First-principles data

## Br2GeSr3 (Immm)
r²SCAN+rVV10 results
enthalpy of formation: -1.56 eV per atom

## spodiosite-type Ca2ClCrO4
r²SCAN+U results
energy above the convex hull: 0.0 meV/atom
density: 3.17 g cm⁻³

## AuNb2 (Fmmm)
r²SCAN results
Nb 4d orbital occupancy per atom: 4.3
mean energy of the filled niobium 4d states measured from the Fermi level: -1.97 eV
Au 5d orbital occupancy per atom: 9.5
mean energy of the filled gold 5d states measured from the Fermi level: -5.27 eV

## Pa2Si3Zn (P-6m2)
r²SCAN results
real part ε1 of the complex permittivity for 633 nm light: 5.9
dielectric loss factor ε″ at 633 nm wavelength: 18